amorphous HfO2 film on a monolayer of WSe2, Hf atom (bonded to 6 O at 2.03 to 2.15 Å; 6.0 Å into the amorphous HfO2 from the interface) in a stack by PBEsol ΔSCF on HSE06+D3(BJ) geometries (remark: atoms' shifts narrowly missed their lab check; one small model of the interface; the frozen core made Hf's shifts 21% too large in test molecules) -> core-level Hf 4f binding-energy shift (relative to the mean line inside the amorphous HfO2) 0.01 eV, initial-state part of the Hf 4f shift (relative to the mean line inside the amorphous HfO2) 0.00 eV, final-state (screening) part of the Hf 4f shift (relative to the mean line inside the amorphous HfO2) 0.01 eV
a-Si3N4 with 4.3 NH2/nm² and 4.3 NH/nm², Zr atom (bonded to 4 N, and to N of the surface) of intact adsorbed Zr(NMe2)4, adsorbate coverage of 0.86 per nm² by PBEsol ΔSCF on r²SCAN+rVV10 geometries (remark: its lab check passed, but had no case like this; one small patch, and a learned potential made the glass; the surface is metastable, as it has a lower form; partly dissociated, with a bond stretched by over 18%; its calibration, in a metal, may not carry over; a bond of the surface opens; less sure for a transition metal in a compound) -> core-level Zr 3d5/2 binding energy (from the vacuum level of the adsorbate-free surface, calibrated to one measured line) 184.63 eV
the gas-phase dissociative electron attachment e⁻ + MoMeF5 → MoMeF4 + F⁻ by CCSD(T)//ωB97X-D3(BJ) (remark: not checked against measurements; some of this molecule's thresholds have a large triples correction) -> thermochemical threshold energy at 0 K -0.14 eV
gas-phase dissociative ionization e⁻ + Al(CH2tBu)Cl2 → AlCl2⁺ + CH2tBu + 2 e⁻ by PBE0-D3(BJ)//ωB97X-D3(BJ) (remark: not checked against measurements) -> thermochemical threshold energy at 0 K 11.23 eV
cubic scandium oxide (space group Ia-3, cubic), F-vacancy pair (FO–VO), most stable geometry for each charge state by HSE (remark: not checked against measurements) -> change in formation energy at a hydrostatic volume change of -1.5% (charge -1, Fermi level at the valence band top) 99 meV, change in formation energy at a hydrostatic volume change of +1.5% (charge -1, Fermi level at the valence band top) -108 meV, change in formation energy at -2% biaxial strain in the (001) plane in the most favourable orientation (charge -1, Fermi level at the valence band top) 55 meV, change in formation energy at +2% biaxial strain in the (001) plane in the most favourable orientation (charge -1, Fermi level at the valence band top) -267 meV, change in formation energy at -1% strain under uniaxial stress along [110] in the most favourable orientation (charge -1, Fermi level at the valence band top) -15 meV, change in formation energy at +1% strain under uniaxial stress along [110] in the most favourable orientation (charge -1, Fermi level at the valence band top) -78 meV
scission of surface-bound CHC into surface-bound CH and a carbon adatom on Cu(111) by harmonic transition-state theory on RPBE//rev-vdW-DF2 (remark: the saddle has no imaginary mode on a rigid slab) -> log10 of the forward rate constant in s⁻¹ (200 °C) -17.2, log10 of the forward rate constant in s⁻¹ (300 °C) -12.0, log10 of the forward rate constant in s⁻¹ (400 °C) -8.4, log10 of the backward rate constant in s⁻¹ (300 °C, per site at unit coverages) 9.8
clean (110) surface of tungsten, surface W atom (bonded to 10 W, and to C and F of the adsorbate; 0.2 Å above the adsorbate-free surface's top heavy atom; one of 2 alike) beside reacted hexafluorobutadiene (split into 3 × F (on W) and C4F3 (on W)), adsorbate coverage of 0.88 per nm² by RPBE ΔSCF on r²SCAN+rVV10 geometries (remark: its lab check passed, but had no case like this; other products may be lower) -> core-level W 4f7/2 binding energy (from the Fermi level, calibrated to one measured line) 31.48 eV, core-level W 4f7/2 binding-energy shift (relative to the substrate's own line) 0.09 eV
elementary step CH3CH2CO* + O* → CH3CHCO* + OH* on Co(0001) by RPBE//rev-vdW-DF2 -> activation barrier from the separately adsorbed reactants 1.32 eV
elementary step CH3C(CH2)N* + O* → CH3C(CH)N* + OH* on Mo(110) by harmonic transition-state theory on r²SCAN+rVV10//rev-vdW-DF2 (remark: the same calculation in rev-vdW-DF2 missed its lab check on barriers) -> log10 of the forward rate constant in s⁻¹ (200 °C, per site at unit coverages) 0.2, log10 of the forward rate constant in s⁻¹ (300 °C, per site at unit coverages) 2.4, log10 of the forward rate constant in s⁻¹ (400 °C, per site at unit coverages) 4.0, log10 of the backward rate constant in s⁻¹ (300 °C, per site at unit coverages) 8.2
Si(001) with an overlayer of Si4O5N2, added F atom (bonded to 1 Si at 1.64 Å; 0.9 Å into the Si from the interface) at a Si dangling bond (backed by three Si, a centre of the Pb family) with added F (charge 0; 0.9 Å into the Si from the interface) in a stack by HSE06 ΔSCF (remark: atoms' shifts narrowly missed their lab check; one small model of the interface) -> core-level F 1s binding energy (from the valence band maximum of Si, calibrated to one measured line) 684.83 eV
one K atom on unsupported monolayer 1H-MoS2 with a 21.8° tilt boundary of pentagon-heptagon pairs, S-S bonded by rev-vdW-DF2 on r²SCAN+rVV10 geometries (remark: the same calculation in r2SCAN+rVV10 missed its lab check) -> binding energy (at its deepest site, against the free atom, positive if bound) 2.72 eV, energy relative to the free atom (at the transition state for passing through) 3.81 eV, energy relative to an adatom on the pristine sheet (at its deepest site) -1.10 eV, energy relative to an adatom on the pristine sheet (at the transition state for passing through) 5.42 eV
splitting of CH3C(CH)NC* into CH3CCH* + CN* on the mixed cobalt/silicon-terminated CoSi(100) surface by optB88-vdW//rev-vdW-DF2 (remark: the same calculation in rev-vdW-DF2 missed its lab check) -> activation barrier from the adsorbed reactant 1.09 eV
dissociation of gas-phase SiClBr⁺ into SiCl⁺ and Br by ωB97M-V//ωB97X-D3(BJ) (remark: not checked against measurements) -> dissociation energy at 0 K 1.43 eV
methylated amorphous SiO2 (a model of SiOCH), with 2.8 Si-CH3 and 1.4 OH per nm², H2 adsorbed on a full inhibitor layer of HCOOH (bound by HCOOH + OH* → CHO2* + H2O; 1.4 per nm²), 1.45 nm² cell, gas at 10 Pa by transition-state theory on rev-vdW-DF2//r²SCAN+rVV10 (remark: r2SCAN+rVV10 missed its lab check on layers' densities and losses; one patch of a glass that a learned potential made; the slab may have a lower form) -> log10 of the equilibrium fractional coverage by the intact molecule, ignoring reactions (250 °C) -6.9
gaseous WF5(NEtMe), name: (ethylmethylamido)pentafluorotungsten by ωB97M-V//ωB97X-D3(BJ) -> W 5d share of the extra electron's orbital in the relaxed anion 70 %, F 2p share of the extra electron's orbital in the relaxed anion 21 %, share of the extra electron's orbital in the relaxed anion that lies outside the free atoms' occupied shells 6 %, root-mean-square radius of the extra electron's orbital in the relaxed anion 1.4 Å
polar orthorhombic (Pca21) HfO2 with Ce on 6.25% of the cation sites, (111) film at -3% biaxial strain, one quasi-random Hf30Ce2O64 cell by HSE06 on r²SCAN+rVV10 geometries (remark: not checked against measurements) -> theoretical band gap (counting any defect levels) 4.16 eV
D023 zirconium trialuminide, Al3Zr-type structure by RPBE (remark: not checked against measurements) -> Fermi surface area summed over both spins 15.6 Å⁻², mean Fermi velocity 7.23 ×10⁵ m/s, density of states at the Fermi level 0.262 states/(eV atom)
the third transition state in the aqueous cleavage of the Si-Sn bond of SiF3-SnH3 (a cluster model of SiGeSn) by F⁻, 3 further explicit waters, etchant at 1 mol/L, associative path; at this point: Si-Sn breaks by ωB97M-V/SMD//B3LYP-D4 -> Si-Sn Wiberg bond order (bond to the leaving group) 0.25, intrinsic atomic orbital charge on the central Si 1.98 e, intrinsic atomic orbital charge on the leaving Sn -0.09 e
the reaction SiBrCl* → SiCl* + Br* on Si-terminated C54-TiSi2(111) by rev-vdW-DF2 (remark: the saddle has no imaginary mode on a rigid slab; the saddle is mainly another motion than the bond's breaking) -> Si-Br distance in the transition state (breaking bond) 2.44 Å, net Bader charge on the adsorbate in the transition state -0.41 e, zero-point correction to the forward barrier -0.02 eV
aluminum, Ta-vacancy pair (TaAl–VAl), minimum-energy geometry along the jump path by RPBE (remark: the same calculation in PBEsol missed its lab check) -> lowest principal value of the elastic dipole (positive if it expands the crystal) -3.7 eV, middle principal value of the elastic dipole (positive if it expands the crystal) -2.4 eV, highest principal value of the elastic dipole (positive if it expands the crystal) -2.4 eV
FeSi-type ruthenium monosilicide (space group P213, cubic), interstitial Cr (Cr(i)) by HSE (remark: an unsure finite-size correction; a lower state may be missing; spin-orbit coupling matters here, and is left out; less sure for a partly filled d or f shell; a charge may not be stable; this method missed its lab check) -> transition level above valence band (+3/+2) 0.27 eV, transition level below conduction band (+3/+2) 0.48 eV
CF3* dissociation to CF2* + F* at the (211) surface of iridium by rev-vdW-DF2 -> F-C distance in the transition state (breaking bond) 1.75 Å, magnitude of the transition state's imaginary frequency (rigid slab) 268 cm-1, net Bader charge on the adsorbate in the transition state -0.44 e, zero-point correction to the forward barrier -0.03 eV
gas-phase dissociative electron attachment e⁻ + EtSH → CH3CHSH⁻ + H, parent molecule: ethanethiol by ωB97M-V//ωB97X-D3(BJ) (remark: not checked against measurements) -> thermochemical threshold energy at 0 K 3.46 eV
beta-Ga2O3 (space group C2/m), Ge on Ga's site next to a vacancy of Ga, charge 0, spin 1, on the Ga site with 4 O at a mean 1.84 Å and the Ga site with 4 O at a mean 1.84 Å, about C2h symmetry, nucleus: O with 2 Ga at 1.98 Å, with the most spin, mean of 2 alike by DD-PBE0 on HSE06 geometries -> isotropic ¹⁷O hyperfine coupling a -24.0 MHz, axial ¹⁷O hyperfine coupling b (A∥ = a + 2b) -68.1 MHz, quadrupole coupling eQVzz/h of ¹⁷O -14.8 MHz, net spin on the atom (in its Voronoi cell) 0.940 electrons